Computed values

1. the aqueous cleavage of the Ti-N bond of Ti(OH)3-NH2 (a cluster model of the oxidised surface of a nitride of Ti) by HO2⁻ (keeping its O-O bond), 3 further explicit waters, etchant at 1 mol/L, a path on which the metal first binds the new group: LC-ωPBE-D3(BJ)/SMD//B3LYP-D4 (remark: this method missed its lab check; the metal has fewer neighbors than in many solids, so may react far more easily than its film; the metal may hold too few waters; ωB97M-V's barriers on metals are below measured ones) Gibbs energy barrier at 25 °C (largest rise from the reactants or any minimum reached first) 43.3 kJ/mol, log10 of the Eyring rate per bond in s⁻¹ (25 °C, 1 mol/L of etchant) 5.2
2. oxidation of the Ge-Si bond in the SiGe cluster model GeF₃-SiH₃ by aqueous peracetic acid, pathway other than the lowest located, oxidation via two or more elementary steps, 3 additional waters treated explicitly, 1 molar etchant: ωB97M-V/C-PCM//B3LYP-D4 (remark: this method missed its lab check; rough, as a constrained structure stands in for a saddle; ωB97M-V's barriers for Ge and SiGe are far above those from measured etch rates) Gibbs energy barrier at 25 °C (largest rise from the reactants or any minimum reached first) 80.1 kJ/mol
3. Ga–As bond oxidation in Ga(OH)₂(H₂O)-AsH₂ (GaAs cluster model) by aqueous H₂O₂, with 4 extra water molecules treated explicitly, 1 mol L⁻¹ etchant, oxidation via a multistep mechanism: ωB97M-V/C-PCM//B3LYP-D4 (remark: this method missed its lab check; probably too high, as this functional overestimates saddles with a long O-O bond; the metal has fewer neighbors than in many solids, so may react far more easily than its film; the metal may hold too few waters; ωB97M-V's barriers on metals are below measured ones) Gibbs energy barrier at 25 °C (largest rise from the reactants or any minimum reached first) 121.6 kJ/mol, log10 of the Eyring rate per bond in s⁻¹ (25 °C, 1 mol/L of etchant) -8.5
4. Si–N bond cleavage by aqueous OH⁻ in the silicon nitride cluster model Si(NHSiH₃)F₂-NHSiH₃, with 3 extra explicit water molecules and 1 M etchant, via an associative route other than the lowest route identified: r²SCAN-D4/SMD//B3LYP-D4 (remark: this method missed its lab check; ωB97M-V's Si-N barriers are far below those from measured etch rates) Gibbs energy barrier at 25 °C (largest rise from the reactants or any minimum reached first) 43.4 kJ/mol
5. aqueous-phase H₃PO₄ attack cleaving the Nb–N linkage of the NbO(OH)₂-NHNbO(OH)₂ cluster representing an oxidized niobium nitride surface, 3 additional explicit waters, etchant concentration 1 mol/L, via initial coordination of the entering group to the metal: ωB97M-V/SMD//B3LYP-D4 (remark: this method missed its lab check; another path, with a much lower barrier, may be taken instead; the metal has fewer neighbors than in many solids, so may react far more easily than its film; the metal may hold too few waters; ωB97M-V's barriers on metals are below measured ones; forms with a further bridge, which can be much lower, were left out) Gibbs energy barrier at 25 °C (largest rise from the reactants or any minimum reached first) 18.3 kJ/mol, log10 of the Eyring rate per bond in s⁻¹ (25 °C, 1 mol/L of etchant) 9.6
6. aq. HO₂⁻ oxidation of SiF₃-SnH₃ (Si-Sn bond, cluster model for SiGeSn), 3 further explicit waters, etchant at 1 mol/L, a second alternative to the lowest path found, multistep oxidation: PBE0-D3(BJ)/SMD//B3LYP-D4 (remark: this method missed its lab check; rough, as a constrained structure stands in for a saddle) Gibbs energy barrier at 25 °C (largest rise from the reactants or any minimum reached first) 34.3 kJ/mol
7. F⁻-induced Si–N bond scission in Si(NH₂)₂F-NHSiH₃ (a cluster representing silicon nitride) in water, microsolvated by 3 extra waters, 1 mol/L etchant, associative route: r²SCAN-D4/SMD//B3LYP-D4 (remark: this method missed its lab check; ωB97M-V's Si-N barriers are far below those from measured etch rates) Gibbs energy barrier at 25 °C (largest rise from the reactants or any minimum reached first) 69.0 kJ/mol, log10 of the Eyring rate per bond in s⁻¹ (25 °C, 1 mol/L of etchant) 0.7
8. the aqueous cleavage of the Hf-N bond of Hf(NH2)3-NHHf(NH2)3 (a cluster model of a nitrogen-rich nitride of Hf) by H2O2 (keeping its O-O bond), 3 further explicit waters, etchant at 1 mol/L, a path on which the metal first binds the new group: ωB97M-V/C-PCM//B3LYP-D4 (remark: this method missed its lab check; rough, as its top isn't a saddle; the metal has fewer neighbors than in many solids, so may react far more easily than its film; the metal may hold too few waters; ωB97M-V's barriers on metals are below measured ones; forms with a further bridge, which can be much lower, were left out) Gibbs energy barrier at 25 °C (largest rise from the reactants or any minimum reached first, even off the path) 69.0 kJ/mol, log10 of the Eyring rate per bond in s⁻¹ (25 °C, 1 mol/L of etchant) 0.7
9. oxidative attack of H₂O₂ in water on the Si–Si bond of Si(OH)F-Si at a (100)-type edge of the hydrogen-terminated Si10 cage model of silicon, with 3 extra water molecules treated explicitly, 1 mol L⁻¹ etchant, oxidation via a multistep mechanism: PBE0-D3(BJ)/SMD//B3LYP-D4 (remark: this method missed its lab check) Gibbs energy barrier at 25 °C (largest rise from the reactants or any minimum reached first) 60.3 kJ/mol, log10 of the Eyring rate per bond in s⁻¹ (25 °C, 1 mol/L of etchant) 2.2
10. OH⁻-mediated Hf–O bond scission in the HfO₂ model cluster Hf(OH)₃-OHf(OH)₃ in water, with 4 extra water molecules treated explicitly, 1 mol L⁻¹ etchant, via hydrolysis: LC-ωPBE-D3(BJ)/SMD//B3LYP-D4 (remark: this method missed its lab check; the metal has fewer neighbors than in many solids, so may react far more easily than its film; the metal may hold too few waters; ωB97M-V's barriers on metals are below measured ones; forms with a further bridge, which can be much lower, were left out) Gibbs energy barrier at 25 °C (largest rise from the reactants or any minimum reached first) 54.3 kJ/mol, log10 of the Eyring rate per bond in s⁻¹ (25 °C, 1 mol/L of etchant) 3.3
11. the aqueous cleavage of the Si-F bond of Si(SiH3)3-F (a cluster model of silicon after a halogen's etch) by HO2⁻ (keeping its O-O bond), 3 further explicit waters, etchant at 1 mol/L, associative path: r²SCAN-D4/SMD//B3LYP-D4 (remark: this method missed its lab check) Gibbs energy barrier at 25 °C (largest rise from the reactants or any minimum reached first, even off the path) 38.5 kJ/mol, log10 of the Eyring rate per bond in s⁻¹ (25 °C, 1 mol/L of etchant) 6.1
12. Si-O bond breaking by HF(aq) in SiO₂ modeled as a Si(OSiH₃)F₂-OSiH₃ cluster, no further explicit waters, etchant at 1 mol/L, an alternative to the lowest path found, associative path: LC-ωPBE-D3(BJ)/SMD//B3LYP-D4 (remark: this method missed its lab check) Gibbs energy barrier at 25 °C (largest rise from the reactants or any minimum reached first) 109.9 kJ/mol
13. the aqueous cleavage of the B-O bond of [B(OH)3-OSiH3]⁻ (a cluster model of borosilicate glass) by water (helped by H3PO4), 3 further explicit waters, etchant at 1 mol/L, dissociative path: LC-ωPBE-D3(BJ)/SMD//B3LYP-D4 (remark: this method missed its lab check) Gibbs energy barrier at 25 °C (largest rise from the reactants or any minimum reached first) 46.2 kJ/mol, log10 of the Eyring rate per bond in s⁻¹ (25 °C, 1 mol/L of etchant) 4.7
14. aqueous-phase Si–N bond breaking by H₃PO₄ in silicon nitride modeled by the Si(NH₂)F₂-NHSiH₃ cluster, with 3 extra explicit water molecules and 1 M etchant, via an associative route other than the lowest route identified: PBE0-D3(BJ)/SMD//B3LYP-D4 (remark: this method missed its lab check; the vibrations don't confirm a saddle; ωB97M-V's Si-N barriers are far below those from measured etch rates) Gibbs energy barrier at 25 °C (largest rise from the reactants or any minimum reached first) 41.7 kJ/mol
15. aqueous-phase silicon–nitrogen bond hydrolysis assisted by H₃PO₄ in silicon nitride modeled as the Si(NH₂)₂(OH)-N(SiH₃)₂ cluster, with 3 extra explicit water molecules and 1 M etchant, via an associative route other than the lowest route identified: ωB97M-V/C-PCM//B3LYP-D4 (remark: this method missed its lab check; ωB97M-V's Si-N barriers are far below those from measured etch rates) Gibbs energy barrier at 25 °C (largest rise from the reactants or any minimum reached first) 90.5 kJ/mol
16. aqueous cleavage of the Zn-O bond of Zn(OH)(H2O)2-OZn(OH)(H2O)2 (a cluster model of an oxide of In, Ga, Zn or Sn, such as IGZO or ITO) by oxalic acid, 3 additional explicit waters, etchant concentration 1 mol/L, via initial coordination of the entering group to the metal: r²SCAN-D4/SMD//B3LYP-D4 (remark: this method missed its lab check; the metal has fewer neighbors than in many solids, so may react far more easily than its film; the metal may hold too few waters; ωB97M-V's barriers on metals are below measured ones; forms with a further bridge, which can be much lower, were left out) Gibbs energy barrier at 25 °C (largest rise from the reactants or any minimum reached first) 23.3 kJ/mol, log10 of the Eyring rate per bond in s⁻¹ (25 °C, 1 mol/L of etchant) 8.7